Computed values

HSE predicts that As1 Sb3 [R3̄m, rhombohedral] has an average volume per atom of 29.4 Å³/atom.
GGA-PBEsol gives As1 B4 P2 Sb1 [P3m1, trigonal] a calculated energy gap of 0.00 eV.
HISS+SOC predicts that Cu1 In1 Pd2 [Fm3̄m, cubic] has an average volume per atom of 15.3 Å³/atom.
HSE predicts that Al5 Ru3 [Cmm2, orthorhombic] has a calculated energy gap of 0.00 eV.
PET-OMAD-S (machine-learned potential) predicts that YGa3O6 [R3] has a transverse elastic wave velocity in the polycrystal of 3.380 km/s and a Debye temperature Θ_D from the average sound velocity of 511.9 K.
vdW-DF-cx predicts that S2 Te1 [C2, monoclinic] (+3.6% biaxial strain in the (100) plane) (remark: doubtful: it relaxed to a cell whose proportions differ from the given one's by over 8%) has a calculated energy gap of 0.32 eV.
GGA-PBEsol gives Hf1 N2 O4 Y2 Zr1 [C2, monoclinic] (on the lattice of La2HfZrN2O4) a frequency of the lowest Γ-point optical mode (negative values denote imaginary frequencies) of 53.38 cm^-1, an ε_∞ (isotropic average) of 6.130 and a direction-averaged n(0) of 2.476.
GGA-PBEsol predicts that Al2 Ga3 In1 Sb6 [C222, orthorhombic] has a longitudinal wave velocity of the polycrystalline aggregate of 4.144 km/s, a transverse elastic wave velocity in the polycrystal of 2.345 km/s and a Debye temperature Θ_D from the average sound velocity of 250.8 K.
SOGGA gives γ′-TiCo₃ (+0.75% biaxial strain in the (001) plane) a calculated energy gap of 0.00 eV.
r²SCAN predicts that Au1 P2 Y1 [I4̄m2, tetragonal] has an average volume per atom of 19.9 Å³/atom.
LDA predicts that S2 Sc2 Te1 [Immm, orthorhombic] (+1.5% biaxial strain in the (100) plane) has an E(ε) − E(0) of 4.096 meV per atom and a mean in-plane normal stress in the tension-positive convention of 1.953 GPa.
GGA-PBEsol gives N1 O1 Sb1 [Cc, monoclinic] (+0.5% biaxial strain in the (001) plane) an average volume per atom of 20.3 Å³/atom.
BLYP gives Cs3PS3 [R3m] (+1.5% uniaxial strain along [1-100]) (remark: doubtful: it relaxed to a cell whose proportions differ from the given one's by over 8%) an average volume per atom of 40.5 Å³/atom.
HSE gives Fe8Co3Ni [C2/m] an average volume per atom of 12.0 Å³/atom.
r2SCAN+D3(BJ) gives LaBr2I [R-3m] a density of 5.184 g/cm^3, an avg. NN distance r_NN of 3.166 Å, a lattice parameter along the a axis of 5.217 Å, a c-axis lattice parameter of 34.70 Å and an avg. 1NN shell distance (Br site) of 3.281 Å.
SOGGA gives Au1 Sn2 [R3̄m, rhombohedral] (+2.25% shear strain between [11-20] and [0001]) an electronic density of states near the Fermi level (within about 0.2 eV) of 0.489 states/eV per atom, a mean Fermi speed of 9.605 10⁵ m/s, an E(ε) − E(0) of 0.595 meV per atom and a shear stress τ of 0.284 GPa.